{"compound": "aqueous-phase reaction of F⁻ with Si(OH)3-SiH3 (Si cluster model) that breaks the Si-Si bond", "system": "plus 4 explicit H2O, etchant conc. 1 M, proceeding associatively", "method": "LC-ωPBE-D3(BJ)/SMD//B3LYP-D4", "remark": "this method missed its lab check", "Gibbs energy of the product complex relative to the separated reactants (25 °C) [kJ/mol]": -78.5}